{"formula": "homogeneous gas reaction in which GeH₄ and SiH₃N(CH₃)₂ swap ligands to yield GeH₃N(CH₃)₂ and SiH₄", "xc": "PBE0-D3(BJ)//ωB97X-D3(BJ)", "remark": "not checked against measurements", "enthalpy of activation at 298 K (singlet pathway, from separated reactants) [kJ/mol]": 127.1}
{"formula": "amorphous HfO2 with 6.7 OH per nm²", "case": "reaction O-[C4H12NSi]* + Hf(MeCp)2Me2 → O-Hf(MeCp)2Me* + [C4H12NSi]Me (Hf(MeCp)2Me2 = dimethylbis(methylcyclopentadienyl)hafnium) at a full inhibitor layer of bis(dimethylamino)dimethylsilane (bound by SiMe2(NMe2)2 + H* → SiC4H12N* + C2H7N; 1.7 per nm²), 1.19 nm² cell, gas at 10 Pa", "xc": "transition-state theory on HSE06-D3(BJ)//r²SCAN+rVV10", "remark": "not checked against measurements; crowded by its periodic images; from a constrained structure, not a true saddle; one patch of a glass that a learned potential made; other bonds change too; the final products' energy is unknown; with estimated vibrations", "log10 of the net rate per site in s⁻¹ at 150 °C, ignoring competing reactions": -39.3, "log10 of the net rate per site in s⁻¹ at 250 °C, ignoring competing reactions": -32.4, "log10 of the net rate per site in s⁻¹ at 350 °C, ignoring competing reactions": -27.7}
{"formula": "amorphous In-Ga oxide (In:Ga = 1:2)", "case": "O atom (bonded to 1 In and 3 Ga at 1.95 to 2.15 Å), defect-free, quenched sample 1", "xc": "LAK on r²SCAN geometries", "remark": "such values missed their lab check; a learned potential made the glass", "¹⁷O quadrupolar coupling constant C_Q [MHz]": -1.56}
{"formula": "AlMe2Cl adsorbed on bare hexagonal La2O3(0001)", "case": "associative (non-dissociative) adsorption at 0.83 nm⁻²", "xc": "HSE06-D3//r²SCAN+rVV10", "remark": "not checked against measurements", "E_ads (vs. ½ [AlMe2Cl]2) [eV]": -2.46}